| formula | symmetry | functional | remark | result |
|---|---|---|---|---|
| CsYTe3O8 | R-3 | r2SCAN+rVV10 | - | formation energy from the elements -1.88 eV per atom |
| CoAgPO4 | Pnma | r2SCAN+U+rVV10 | - | largest site-resolved magnetic moment 2.61 μB; magnetization 0.00 T; energetic preference for ferromagnetism over the lowest-lying alternative ordering -8 meV per magnetic atom |
| SnCu2Se2S(1 3 -1) surface | Cc | r²SCAN | - | E_surf 0.33 J m-2 |
| Mn2Ti3Sn(PO4)6 | R3 | HSE | the magnetic order is undecided | largest site-resolved magnetic moment 4.37 μB; magnetization 0.21 T |
| C2Te2F6 | P21/c | r2SCAN+D4 | - | compression modulus 8 GPa |
| NbSnS2 | P6_3/mmc | the RPA on formation and cohesion (on r2SCAN's orbitals) | from white Sn | formation energy from exact exchange plus RPA correlation (EXX+RPA) -0.97 eV per atom |
| Na3SbTe3 | P213 | r²SCAN | - | formation energy from the elements -0.79 eV per atom |
| NiBi2O6 | P4_2/mnm | r2SCAN+U | - | compression modulus 154 GPa |